DFT results

Q: What does LDA give for Y2Tl2TeS3 (Cm) (remark: doubtful: it includes the strain energy of another functional's geometry)?
A: The energy of mixing from YTlTe2 and YTlS2 in the R-3m structure is 14.99 meV/atom.